TiMo (010) surface (space group Cmmm, #65), t_film = 9.2 Å | DFT (LDA) | mean distance to the closest neighbouring atom: 2.614 Å | extent of the slab's atomic coordinates along the surface normal: 6.866 Å | minimum interatomic distance: 2.613 Å
In2Si2O7 (110) surface (space group C2/m, #12), t_film = 15.7 Å | DFT-PBE | mean distance to the closest neighbouring atom: 1.735 Å | extent of the slab's atomic coordinates along the surface normal: 14.87 Å | minimum interatomic distance: 1.624 Å
NaCl (110) surface, t_film = 4.0 Å | DFT-PBE | mean distance to the closest neighbouring atom: 2.653 Å | extent of the slab's atomic coordinates along the surface normal: 2.086 Å | minimum interatomic distance: 2.653 Å
MgTaNbO6 (100) surface (space group P-42_1m, #113), t_film = 9.5 Å | DFT-PBEsol | mean distance to the closest neighbouring atom: 1.911 Å | extent of the slab's atomic coordinates along the surface normal: 9.217 Å | minimum interatomic distance: 1.790 Å
WGeSi (100) surface (space group Cmcm, #63), t_film = 4.6 Å | DFT-PBEsol | mean distance to the closest neighbouring atom: 2.561 Å | extent of the slab's atomic coordinates along the surface normal: 2.911 Å | minimum interatomic distance: 2.514 Å
ε-Cu3Sn (100) surface (space group Pmmn, #59), t_film = 4.3 Å | DFT-r2SCAN | mean distance to the closest neighbouring atom: 2.597 Å | extent of the slab's atomic coordinates along the surface normal: 2.660 Å | minimum interatomic distance: 2.532 Å
MoReSe4 (space group Cm), sheet, 1 layer | PBE+D3(BJ) | mean distance to the closest neighbouring atom: 2.516 Å | thickness d from the bottommost to the topmost atom: 3.607 Å | unit-cell edge length a: 3.205 Å | b-axis lattice constant: 5.714 Å
MgZnCl4 (space group C2/m, #12), two-dimensional crystal, number of layers: 1 | PBE+D3(BJ) | mean distance to the closest neighbouring atom: 2.483 Å | thickness d from the bottommost to the topmost atom: 2.776 Å | unit-cell edge length a: 3.589 Å | b-axis lattice constant: 6.209 Å